Rb3TeF in Pm-3m | GGA-PBEsol | lowest optical phonon at the zone centre (negative if imaginary) 47.80 cm⁻¹
B₂BaO₆Pb in R-3 | GGA-PBEsol | lowest optical phonon at the zone centre (negative if imaginary) 75.95 cm⁻¹
Cs4BeAs2 in R-3m, on the lattice of Cs4BeP2 | r2SCAN+D3(BJ)-ATM | lowest optical phonon at the zone centre (negative if imaginary) 30.48 cm⁻¹ | mean electronic relative permittivity 4.738 | long-wavelength refractive index (mean over directions) 2.177
NiAs-type MgSe, (0001) biaxial strain, ε = -0.75% | GGA-PBEsol | lowest optical phonon at the zone centre (negative if imaginary) 127.2 cm⁻¹ | mean lattice thermal conductivity at 300 K 5.555 W/(m K) | lattice thermal conductivity across the c axis at 300 K 4.856 W/(m K) | lattice thermal conductivity along the c axis at 300 K 6.955 W/(m K) | mean lattice thermal conductivity at 300 K with a single isotope of each element 5.746 W/(m K)
AgCuGa₂Se₄ (silver copper gallium selenide) in I-4, at 6 GPa | HISS | lowest optical phonon at the zone centre (negative if imaginary) 37.89 cm⁻¹
Y₂In₂S (yttrium indium sulfide) in R-3m, (0001) biaxial strain, ε = +2% | GGA-PBEsol | lowest optical phonon at the zone centre (negative if imaginary) 44.65 cm⁻¹
intermetallic ScAgIn₂ in Fm-3m | HSE06 hybrid DFT | lowest optical phonon at the zone centre (negative if imaginary) 83.05 cm⁻¹
MoRu3Al2 in P4/mmm, on the lattice of MoRu3Si2 | SG4 | lowest optical phonon at the zone centre (negative if imaginary) 134.8 cm⁻¹
Cs₂AgAuTe₂ (cesium silver gold telluride) in P-6m2 | HSE06 hybrid DFT | lowest optical phonon at the zone centre (negative if imaginary) 28.81 cm⁻¹
TlSe-type GaInTe₂ | GGA-PBEsol (remark: doubtful) | lowest optical phonon at the zone centre (negative if imaginary) -41.30 cm⁻¹
RaCd2As2 in P-3m1 | PET-MAD-S 1.6 (machine-learned potential) | lowest optical phonon at the zone centre (negative if imaginary) 38.30 cm⁻¹
GaNbO₄ (gallium niobium oxide) in F-43m, ε = +1.5% along [110], all other strain components zero | GGA-PBEsol | lowest optical phonon at the zone centre (negative if imaginary) 65.86 cm⁻¹ | mean electronic relative permittivity 2.465 | long-wavelength refractive index (mean over directions) 1.570